DFT results

The (10$\bar{1}$2) facet of Cr$_2$CN [P6$_3$/mmc] was studied in DFT (r2SCAN), where its work function equals 4.07 eV.
Within DFT (r2SCAN), the (100) surface of Co6Al19 [C2/m] (no spin) is found to have a work function of 4.06 eV.
The (011) facet of NbVAs$_2$ [P2$_1$/m] was studied in DFT (r2SCAN), where its work function equals 4.88 eV.
The (301) facet of FeNi$_2$Ge$_3$ [Pnma] was studied in DFT (r2SCAN), where its work function equals 4.85 eV.
The (221) facet of full-Heusler Rh$_2$MnGe was studied in DFT (r2SCAN), where its work function equals 4.25 eV.
The (201) facet of ZrNiSi [Pnma] (non-spin-polarized) was studied in DFT (r2SCAN), where its work function equals 3.75 eV.
The (102) surface of Nb4BeSi [P4/mcc] was studied in DFT (r2SCAN), where its work function equals 4.07 eV.
The (111) facet of TeO$_3$ (tellurium(VI) oxide) [P4$_1$2$_1$2] was studied in DFT (r2SCAN), where its work function equals 7.45 eV.
Within DFT (PBEsol), the (221) facet of Li$_2$Pd$_2$H [Cmce] is found to have a work function of 3.85 eV.
The (10$\bar{1}$4) facet of TiWC$_2$ [R$\bar{3}$m] was studied in DFT (r2SCAN), where its work function equals 3.78 eV.
Within DFT (r2SCAN), the (213) facet of Fe$_4$Co$_4$C [I4/mmm] is found to have a work function of 4.45 eV.
The (110) surface of MnFe2IrB2 [I41md] was studied in DFT (r2SCAN), where its work function equals 4.95 eV.